{"formula": "Mg2CdZnO4", "sg": "P-4m2", "xc": "PBEsol", "G_VRH [GPa]": 33.76, "aggregate Young's modulus Y (VRH) [GPa]": 92.69, "elastic constant C11 [GPa]": 187.8, "elastic constant C12 [GPa]": 68.54, "elastic constant C13 [GPa]": 111.0}
{"formula": "Pb3SnS4", "sg": "R-3m", "case": "on the lattice of Pb3SnSe4", "xc": "TPSSh", "theoretical lowest direct bandgap [eV]": 0.917}